Computed values

- Hf3SnO8 in I-42m: SCAN0 theoretical smallest direct gap 6.829 eV
- GeN3Cl in P21/m: PBE0 theoretical smallest direct gap 4.748 eV